First-principles data

Compound, System, Functional, Remark, Result
Si(111):H with one H per top Si, "etch step (*Si)3SiH + HBr(g) → (*Si)2SiHBr + *SiH (HBr breaking the Si-Si back bond), simulation cell with a 1.15 nm² cross-section parallel to the surface", transition-state theory on rev-vdW-DF2//r2SCAN+rVV10, r2SCAN+rVV10 missed its lab check on barriers, "log10 of the reaction rate per free site (s⁻¹) from the gas at 1 Torr and 25 °C -19.4; log10 of the reaction rate per free site (s⁻¹) from the gas at 1 Torr and 250 °C -9.7; log10 of the reaction rate per free site (s⁻¹) from the gas at 1 Torr and 600 °C -4.4; log10 of the surface reaction rate constant in s⁻¹ at 25 °C, from the adsorbed state -12.1"
α-cristobalite SiO2(101) with 4.9 single silanols per nm², "reaction O-H* + AlHMe2 → O-AlMe2* + H2 (first ligand exchange), 1.63 nm² cell", transition-state theory on RPBE//r2SCAN+rVV10, r2SCAN+rVV10 missed its lab check on barriers, log10 of the reaction rate per free site (s⁻¹) from the gas phase at 1 Torr and 300 °C -0.2; log10 of the reaction rate per free site (s⁻¹) from the gas phase at 1 Torr and 400 °C -0.2; base-10 logarithm of the forward reaction rate constant (s⁻¹) from the adsorbed complex at 100 °C 6.0; base-10 logarithm of the forward reaction rate constant (s⁻¹) from the adsorbed complex at 200 °C 7.5; base-10 logarithm of the forward reaction rate constant (s⁻¹) from the adsorbed complex at 300 °C 8.4; base-10 logarithm of the forward reaction rate constant (s⁻¹) from the adsorbed complex at 400 °C 9.1
clean 2×1-reconstructed Si(001) with two top layers of Ge, "reaction SiHCl3(g) → SiHCl2* + Cl* (dissociative adsorption; the two halves go to the two atoms of one dimer) at whichever two nearby dimer atoms give the lowest path (bare Ge and bare Ge), cell cross-section 2.36 nm² parallel to the surface", transition-state theory on rev-vdW-DF2//r2SCAN+rVV10, r2SCAN+rVV10 missed its lab check on barriers, "log10 of the reaction rate per free site in s⁻¹ from the gas at 1 Torr and 400 °C -0.3; log10 of the reaction rate per free site in s⁻¹ from the gas at 1 Torr and 600 °C 0.0; log10 of the reaction rate per free site in s⁻¹ from the gas at 1 Torr and 800 °C 0.3; log10 of the reaction rate per free site in s⁻¹ from the gas at 1 Torr and 1000 °C 0.5; log10 of the surface reaction rate constant in s⁻¹, starting from the adsorbed state, at 400 °C 8.4; log10 of the surface reaction rate constant in s⁻¹, starting from the adsorbed state, at 600 °C 9.1"